Calculated properties

Within r²SCAN+rVV10, Rb2AgAuBr6 in I4/mmm is found to have an average net Bader charge per Rb atom of 0.88 e, an average net Bader charge per Ag atom of 0.55 e, an average net Bader charge per Au atom of 0.49 e and an average net Bader charge per Br atom of -0.47 e.
Within r²SCAN+rVV10, Ag2Sn3Se8 in C2/m is found to have a C44 of 20.6 GPa, a C55 of 21.9 GPa, a C66 of 5.0 GPa, a C15 of 7.0 GPa, a C25 of 6.3 GPa and a C35 of -2.2 GPa.
NaYIn2Br6 in R3 was studied in r²SCAN+rVV10, where its energy above hull (E_hull) equals 32 meV atom⁻¹, its E_coh per atom equals 3.46 eV atom⁻¹ and its ρ_calc equals 4.11 g cm⁻³.
Within r²SCAN+U, Ra4CoRe2O12 in R-3m is found to have a total magnetic moment per atom of 0.2 μB per atom.
KTlSiSe3 in C2/m was studied in r²SCAN+rVV10, where its conduction-band effective mass along b equals 0.57 m₀, its m_e* (6° from [10−1]) equals 1.0 m₀ and its m_e* (15° from [101]) equals 2.4 m₀.
Mn13Si3 in P4mm was studied in r2SCAN meta-GGA, where its highest spin moment in any atom-centred sphere equals 3.63 μB.
Within r²SCAN+U, K2MnFeCl6 in I4/m is found to have a J_s of 0.047 T.
La5PTe5 in C2/m was studied in r²SCAN+rVV10, where its DOS at the Fermi level equals 0.40 per eV per atom.
Cs3NaMn2Cl9 in P-3m1 was studied in r²SCAN+U+rVV10, where its resistivity × MFP, worst axis equals 391 ×10⁻¹⁶ Ω m² and its degree of transport spin polarisation equals 100 %.
Ca2GaRhO6 in P21/c was studied in r2SCAN meta-GGA, where its average net Bader charge per Ca atom equals 1.60 e, its average net Bader charge per Ga atom equals 2.02 e, its average net Bader charge per Rh atom equals 1.79 e and its average net Bader charge per O atom equals -1.17 e.
Within r2SCAN meta-GGA, PdCu4Al5 in P4/mmm is found to have an average net Bader charge per Pd atom of -1.97 e, an average net Bader charge per Cu atom of -1.39 e and an average net Bader charge per Al atom of 1.51 e.
Within r2SCAN meta-GGA, TiCoRuZn in P4mm is found to have a 3d-projected electron count per Ti site in the occupied bands of 2.9, an occupied Ti 3d band center relative to the Fermi level of -2.19 eV, a 3d-projected electron count per Co site in the occupied bands of 7.9, an occupied Co 3d band center relative to the Fermi level of -1.87 eV, a 4d-projected electron count per Ru site in the occupied bands of 7.6 and an occupied Ru 4d band center relative to the Fermi level of -2.23 eV.